Simulation summary

- c-In$_2$O$_3$, pair made of magnesium at the indium position and germanium at the indium position, charge +1, spin 1/2, on the In site with 6 O at a mean 2.18 Å and the In site with 6 O at a mean 2.19 Å, about C1 symmetry, nucleus: In with 6 O at 2.11 to 2.29 Å, 2.29 Å from the atom with the most spin: r2SCAN on HSE06 geometries (remark: a lower, rearranged state exists) quadrupole coupling eQVzz/h of ¹¹⁵In 163 MHz, net spin on the atom (in its Voronoi cell) -0.005 electrons